Computed values

[r2SCAN+rVV10] Sn3Ge3Si2 in Pmm2, Pb substituting for Sn (next to 4 Si), 1 in 12: substitutional energy = 0.62 eV
[r2SCAN+SOC] Cs2ThH2S4 in #2, (110) surface plane, 6.5 Å film (remark: doubtful: it includes the strain energy of another functional's geometry): E_surf = 0.35 J m-2
[HSE] CaIrGa4 intermetallic in #51: near-Fermi-level density of states (DOS, window half-width ≈ 0.4 eV) = 0.214 states/eV per atom
[r2SCAN+rVV10] Ti2IrSi2 in P4/mbm: near-Fermi-level density of states (DOS, window half-width ≈ 0.2 eV) = 0.471 states/eV per atom
[r²SCAN] barium lanthanum niobium oxide (Ba2LaNbO6) in #12, Ca_Ba defect, 1 in 6: substitutional energy = 0.47 eV
[HSE] Nb4Au in C2/m, (001) surface, 21.7 Å film (remark: doubtful: it includes the strain energy of another functional's geometry): E_surf = 2.27 J m-2
[MACE-MPA-0 (machine-learned potential)] yttrium scandium indium nitride (Y2Sc2In3N7) in #12, neutral V_Y defect, 42-atom cell, from the pure elements: E_form = 5.52 eV
[GGA-PBEsol] MnCo3Ga2 intermetallic in #164: near-Fermi-level density of states (DOS, window half-width ≈ 0.4 eV) = 0.653 states/eV per atom, spin polarisation near the Fermi level = 40.61 %, largest atomic spin magnetic moment = 2.770 μB
[r2SCAN+D3(BJ)] lithium thorium bromide (Li2ThBr6) in #162 (remark: doubtful): electron band mass = 8.13 m₀
[LDA] FePd2Cu intermetallic in #139, (100) surface plane, 9.7 Å film (remark: doubtful: it includes the strain energy of another functional's geometry): E_surf = 2.24 J m-2
[HSE] Mg2YAg intermetallic, (110) film, about 7 Å thick, with Hg for the outermost Mg: calculated energy band gap = 0.00 eV
[vdW-DF2] YMnSiN in #129, (100) surface plane, 3.6 Å film (remark: doubtful: it includes the strain energy of another functional's geometry): E_surf = 1.40 J m-2
[HSE] SnSiGe4C2 in #6: calculated energy band gap = 0.00 eV
[r²SCAN] Ag8Cu intermetallic in #148: cell length a = 4.973 Å, lattice parameter c = 21.05 Å, mass density = 10.24 g/cc, average nearest-neighbour interatomic distance = 2.833 Å, shortest interatomic distance d_min = 2.829 Å
[HSE] Cu2CdSnSeTe3 in #8: calculated energy gap between occupied and unoccupied states = 0.665 eV
[r2SCAN+rVV10] ZrCuGa intermetallic in #216: near-Fermi-level density of states (DOS, window half-width ≈ 0.2 eV) = 0.070 states/eV per atom
[r²SCAN] Au5In2Sb2 in P-3m1, (10-10) surface, 14.2 Å film: average nearest-neighbour interatomic distance = 2.792 Å, extent of the slab's atomic coordinates along the surface normal = 12.78 Å, shortest interatomic distance d_min = 2.739 Å
[r²SCAN] Ba2CdBi2 intermetallic in #36, (100) surface plane, 5.0 Å film: electron affinity (EA) = 1.59 eV
[LDA] Zr8Bi in I4/mmm, neutral Zr vacancy (next to 1 Bi and 11 Zr), 27-atom cell, Zr-rich (remark: doubtful: it includes the strain energy of another functional's geometry): E_form = 2.68 eV
[WC] K2SBrCl5 in #107: ΔH_f = -1.04 eV atom⁻¹
[MACE-MPA-0 (machine-learned potential)] indium gallium aluminum phosphide (In2GaAl3P6) in #6, neutral V_P defect (next to 3 Al and 1 Ga), 24-atom cell, from the pure elements: E_form = 3.49 eV
[r2SCAN+SOC] δ-MoN in #186, Re_Mo defect (site 1 of 2), 1 in 16: near-Fermi-level density of states (DOS, window half-width ≈ 0.4 eV) = 0.351 states/eV per atom
[r²SCAN] LaYBi intermetallic in #129: incompressibility = 55 GPa
[HISS] SnGe4SSe4 in #8, neutral V_Se defect (site 4 of 4), 30-atom cell: calculated largest energy gap near the Fermi level = 0.528 eV, calculated energy gap between occupied and unoccupied states = 0.528 eV
[HSE] Ca3Mg3In8 intermetallic in #12, neutral V_Ca defect (17-fold site), 28-atom cell, from the pure elements (remark: doubtful: it includes the strain energy of another functional's geometry): E_form = 1.88 eV
[SevenNet-0 (machine-learned potential)] gold copper fluoride (AuCuF6) in #14, (010) surface plane, 11.0 Å film: E_surf = 0.34 J m-2
[GGA-PBEsol] strontium bismuth bromide (Sr4BiBr5) in #12: lowest optical phonon frequency at Γ (imaginary shown as negative) = 26.64 cm⁻¹
[r2SCAN+SOC] Sr2BiF2 in I4/mmm, (101) surface, 11.6 Å film: work function Φ = 1.79 eV
[r²SCAN] Ba2N2At in #15, (010) surface plane, 6.6 Å film: work function Φ = 1.99 eV
[HSE] sodium aluminum tin oxide (NaAlSn2O6) in #146: mean atomic volume = 11.2 Å³ per atom
[HISS] Ba5Ca intermetallic in #189: mean atomic volume = 64.4 Å³ per atom
[r²SCAN] lithium calcium technetium hydride (LiCa2TcH6) in #225, Mn_Tc defect, 1 in 4: cell length a = 7.256 Å, average bond length at the dopant site (6 nearest neighbors) = 1.699 Å, relative change in volume per atom = -1.738 %